{"compound": "CaTlSCl", "space_group": "R3m, no. 160", "method": "HSE06", "calculated band gap [eV]": 3.29}
{"compound": "Ga2Al2AsBi3", "space_group": "P3m1", "method": "PET-OMat-S (machine-learned potential)", "bulk modulus [GPa]": 39}
{"compound": "NaN3", "space_group": "C2/m", "method": "MN12-SX", "calculated smallest direct gap [eV]": 5.875}
{"compound": "NaSrAlH6", "space_group": "F-43m, no. 216", "system": "[001]–[110] shear strain: +4.5%", "method": "r²SCAN+D4", "remark": "without LO-TO splitting", "highest zone-center phonon [cm⁻¹]": 1591}
{"compound": "SrAg4Zn", "space_group": "P-6m2", "method": "LDA", "volume [Å³ per atom]": 19.6}
{"compound": "MgHgSn2As3P", "space_group": "P1, no. 1", "method": "r²SCAN+rVV10", "calculated band gap [eV]": 0.31}
{"compound": "Ba2Nb2O7", "space_group": "C2/m", "system": "-3% uniaxial strain along [010]", "method": "r2SCAN", "volume [Å³ per atom]": 20.2}
{"compound": "CoNiCuAl3", "space_group": "P3m1, no. 156", "method": "r2SCAN", "formation energy [eV per atom]": -0.47}
{"compound": "GaAl4P5", "space_group": "I-4m2", "method": "TASK", "hole mass (harmonic mean over directions) [m_e]": 0.367}
{"compound": "In3Ga2P5", "space_group": "I-4m2", "method": "r2SCAN", "lattice constant a [Å]": 4.038, "lattice constant c [Å]": 28.78, "density [g/cm³]": 4.521, "mean distance to the nearest neighbour [Å]": 2.453}
{"compound": "Rh2PdAl", "space_group": "P4/mmm, no. 123", "method": "r2SCAN", "lowest optical phonon at the zone centre (negative if imaginary) [cm⁻¹]": 130.7}
{"compound": "K2In2SiGe3O12", "space_group": "P1, no. 1", "method": "DD-r²SCANH", "calculated band gap [eV]": 6.36}
{"compound": "alpha-SrSiO3", "space_group": "C2/c", "system": "-0.8% biaxial strain in the (100) plane", "method": "PET-OMAD-S (machine-learned potential)", "energy relative to the unstrained cell [meV/atom]": 0.905, "mean in-plane stress, positive in tension [GPa]": -1.245}
{"compound": "Sr2Sc3InO8", "space_group": "Cm, no. 8", "system": "biaxial ε∥ = +1.5%, (100) plane", "method": "HSE06", "lowest optical phonon at the zone centre (negative if imaginary) [cm⁻¹]": 79.20}
{"compound": "NiGaAl", "space_group": "F-43m", "method": "HISS", "remark": "without LO-TO splitting", "highest zone-center phonon [cm⁻¹]": 289}
{"compound": "NaTbO2", "space_group": "I41/amd, no. 141", "system": "biaxial ε∥ = -0.5%, (001) plane", "method": "PBEsol", "largest spin moment on one atom [μB]": 5.817, "energy relative to the unstrained cell [meV/atom]": 0.495, "mean in-plane stress, positive in tension [GPa]": -1.187}